Bi₂(TeO₃)₂IBr [P2₁/c]
functional: DFT-HSE06
calculated energy gap: 3.5 eV

KSi₁₈C₁₈H₁₂Br [P312]
functional: DFT-r2SCAN
crystallographic density Dx: 2.37 g cm⁻³
energy relative to competing phases: 49 meV per atom
cohesive energy (E_coh): 5.31 eV per atom

GdIn11Ge6Te35Se [P1]
functional: r2SCAN+rVV10
modulus of elasticity in shear: 7 GPa
Young's modulus (Y): 19 GPa

RbYHf2O6 [P-31m]
functional: r2SCAN+rVV10
modulus of elasticity in shear: 25 GPa
Young's modulus (Y): 65 GPa

Pt₆Si₅ [P2₁/m]
functional: DFT-r2SCAN
enthalpy of formation: -0.7 eV per atom

SrLa3Cr2Ru2O12 [P1], neutral O vacancy, O-rich
functional: DFT-r2SCAN
defect formation energy: 4.1 eV

Pb₂ZnSeF₄ [Imm2]
functional: DFT-r2SCAN
incompressibility: 59 GPa

Zr₁₅V₂W₃₁O₁₂₈ [R3]
functional: DFT-r2SCAN
magnetic moment: 0.0 μB/atom

Ac₃Th₅O₁₄ [R3̄m]
functional: DFT-r2SCAN
remark: the magnetic order is undecided
maximum local moment m_max: 0.02 Bohr magnetons
spontaneous magnetization: 0.03 T
absolute DOS spin polarization at EF: 46 %

(0 1 0) Pd₄Sb surface [P1̄]
functional: DFT-r2SCAN
work function Φ: 4.8 eV

Ca₂TaSbO₇ [P4̄m2]
functional: DFT-r2SCAN
incompressibility: 164 GPa

Ta₄AgSe₂ [I4/mmm]
functional: DFT-r2SCAN
enthalpy of formation: -0.3 eV per atom

TlZn₃Be₈Te₁₂ [P1]
functional: r2SCANh
magnetic moment: 0.0 μB/atom

Ag₂₃GaBAs₇S₃₂ [Cm]
functional: r2SCANh
magnetic moment: 0.0 μB/atom

CsNi₂Si₂ [I4/mmm]
functional: DFT-r2SCAN
incompressibility: 36 GPa

Ba₂Pd₆Si [R3̄m]
functional: DFT-r2SCAN
crystallographic density Dx: 8.80 g cm⁻³
energy relative to competing phases: 42 meV per atom
cohesive energy (E_coh): 4.33 eV per atom
DOS(EF): 0.23 per eV per atom

In₂HfSe₃ [C2/m]
functional: r2SCAN+rVV10
cell volume per atom: 26 A^3/atom

NaSrSb [P-62m]
functional: r2SCAN+rVV10
incompressibility: 33 GPa

TlAc₃O₆ [R3̄]
functional: DFT-r2SCAN
magnetic moment: 0.0 μB/atom

(0 1 0) PdRuIr₂Te₈ surface [P1̄], sites: 2
functional: RPA, on RPBE's structures
adsorption energy of CO in the random phase approximation: -1.52 eV

BeSn₂Si₂O₇ [P4̄2₁m]
functional: DFT-r2SCAN
crystallographic density Dx: 3.76 g cm⁻³
cohesive energy (E_coh): 5.67 eV per atom

ScPSe [Pnma]
functional: DFT-r2SCAN
magnetic moment: 0.0 μB/atom

Sc3CrC3 [Cmcm]
functional: DFT-r2SCAN
cell volume per atom: 13 A^3/atom

Sr₃B₂N₄ [Pm3̄m]
functional: r2SCAN+rVV10
crystallographic density Dx: 3.85 g cm⁻³
energy relative to competing phases: 7 meV per atom
cohesive energy (E_coh): 5.50 eV per atom
expt.: Sr3B2N4 (α, cubic, Im-3m): density 3.8 g/cm³ (calculated from X-ray cell)

Pt₃AsTe₅ [P31m]
functional: DFT-r2SCAN
enthalpy of formation: -0.4 eV per atom

(1 1 2) Y₂Pd₅Si₂ surface [P4/mmm]
functional: DFT-r2SCAN
work function Φ: 4.3 eV

EuAg12Cd11Ga12Te36 [Cm], (010) surface
functional: r2SCAN+rVV10
surface formation energy: 0.3 J/m2

CaBi₂O₆ [P3̄1m]
functional: G0W0 with spin-orbit coupling
calculated energy gap: 2.9 eV

LiSr7Ir16O48 [P31m], (0001) surface
functional: DFT-r2SCAN
remark: may be polar
surface formation energy: 0.8 J/m2

InIrO₄ [P2₁/c]
functional: DFT-r2SCAN
cell volume per atom: 12 A^3/atom

CoSi4 [P4/mmm], elements: metals
functional: DFT-r2SCAN
minimum anti-site pair energy: 2.54 eV

RuCuGe₂ [Pmn2₁]
functional: DFT-r2SCAN
modulus of elasticity in shear: 61 GPa
Young's modulus (Y): 162 GPa